When Co3Cu (P63/mmc) is calculated with AM05, the DOS near E_F (about ±0.2 eV) is 0.969 states/eV per atom, the spin polarization around the Fermi energy is -67.61 % and the largest local magnetic moment (spin contribution) is 1.731 μB.

When TiRh2Al5 (Cm) (+1.6% strain along [001], no Poisson relaxation) is calculated with r2SCAN+D3(BJ), the DOS near E_F (about ±0.2 eV) is 0.486 states/eV per atom, the total energy per atom referenced to zero strain is 2.899 meV atom⁻¹ and the uniaxial stress (tension positive) is 3.871 GPa.

We ran HSE06 on NaAuTe2 (C2/m) (+2% biaxial strain in the (001) plane, other dimensions held) and found that its DOS near E_F (about ±0.2 eV) is 0.144 states/eV per atom.

When Ga4N3P (R3m) is calculated with r2SCAN, the DOS near E_F (about ±0.2 eV) is 0.049 states/eV per atom.

We ran r2SCAN on Mn2RuPd6 (Fmmm) (remark: doubtful) and found that its DOS near E_F (about ±0.2 eV) is 0.807 states/eV per atom, its spin polarization around the Fermi energy is 34.56 % and its largest local magnetic moment (spin contribution) is 3.897 μB.

When ZrNb2Ti3Ge2Si (Amm2) is calculated with PBEsol, the DOS near E_F (about ±0.2 eV) is 0.357 states/eV per atom.

We ran HSE06 on Eu3ScPt4 (P4/mmm) and found that its DOS near E_F (about ±0.2 eV) is 0.350 states/eV per atom, its spin polarization around the Fermi energy is 25.95 % and its largest local magnetic moment (spin contribution) is 6.956 μB.

When TaW3Cu2 (Cmmm) is calculated with HISS, the DOS near E_F (about ±0.2 eV) is 0.533 states/eV per atom.

When BaMnAs (P4/nmm) is calculated with LDA (VWN), the DOS near E_F (about ±0.2 eV) is 0.700 states/eV per atom, the spin polarization around the Fermi energy is -32.48 % and the largest local magnetic moment (spin contribution) is 1.832 μB.

We ran HISS on Mo4Ag (I4/m) and found that its DOS near E_F (about ±0.2 eV) is 0.707 states/eV per atom.

We ran PBEsol on Zr4PbC2Se (P-6m2) and found that its DOS near E_F (about ±0.2 eV) is 0.359 states/eV per atom, its G_H is 91.58 GPa, its VRH Young's modulus is 225.7 GPa, its c11 is 252.9 GPa, its c12 is 69.58 GPa and its c13 is 91.23 GPa.

We ran r2SCAN on La4RhAg3 (Pmm2) (-0.75% biaxial strain in the (100) plane) and found that its DOS near E_F (about ±0.2 eV) is 0.825 states/eV per atom, its total energy per atom referenced to zero strain is 0.701 meV atom⁻¹ and its average in-plane stress (σ_xx + σ_yy)/2 (tensile > 0) is -0.538 GPa.

We ran HSE06 on CuAl8 (I4/mmm) (+1% (001) biaxial strain) and found that its DOS near E_F (about ±0.2 eV) is 0.293 states/eV per atom, its total energy per atom referenced to zero strain is 2.102 meV atom⁻¹ and its average in-plane stress (σ_xx + σ_yy)/2 (tensile > 0) is 2.098 GPa.

We ran MN15-L on InAu2Sb (P4/mmm) (+1% strain along [100], no Poisson relaxation) and found that its DOS near E_F (about ±0.2 eV) is 0.414 states/eV per atom and its mean Fermi velocity ⟨v_F⟩ is 10.43 10⁵ m/s.

We ran r2SCAN on cubic germanium monotelluride (at 2 gigapascals) and found that its DOS near E_F (about ±0.2 eV) is 0.038 states/eV per atom.

When PdTe5 (C2/m) (+2% biaxial strain parallel to (001), zero out-of-plane strain) is calculated with HSE06, the DOS near E_F (about ±0.2 eV) is 0.071 states/eV per atom.

We ran HSE06 on PbHg4S5 (I4/mmm) (on the lattice of PbCd4S5) and found that its DOS near E_F (about ±0.2 eV) is 0.144 states/eV per atom.

We ran r2SCAN on ScPd2Ga4 (R-3m) and found that its DOS near E_F (about ±0.2 eV) is 0.321 states/eV per atom.

When Ru5Ni3 (Im-3m) is calculated with PBEsol, the DOS near E_F (about ±0.2 eV) is 1.320 states/eV per atom, the spin polarization around the Fermi energy is 20.60 % and the largest local magnetic moment (spin contribution) is 0.446 μB.

We ran HSE06 on HfTa2Fe3 (P4/mmm) and found that its DOS near E_F (about ±0.2 eV) is 0.413 states/eV per atom, its spin polarization around the Fermi energy is 46.33 % and its largest local magnetic moment (spin contribution) is 1.999 μB.

When Ni3N (P6322) (+3% biaxial strain in the (10-10) plane) is calculated with r2SCAN, the DOS near E_F (about ±0.2 eV) is 0.587 states/eV per atom, the total energy per atom referenced to zero strain is 15.26 meV atom⁻¹ and the average in-plane stress (σ_xx + σ_yy)/2 (tensile > 0) is 8.266 GPa.

We ran r2SCAN+rVV10 on Nb6MoRu (Pmmm) and found that its DOS near E_F (about ±0.2 eV) is 0.647 states/eV per atom.

We ran LDA on Mo2Ni (I4/mcm) (+1.6% (001) biaxial strain) and found that its DOS near E_F (about ±0.2 eV) is 1.084 states/eV per atom.

When SnMo2Se4Te2 (Cm) is calculated with r2SCAN, the DOS near E_F (about ±0.2 eV) is 0.296 states/eV per atom.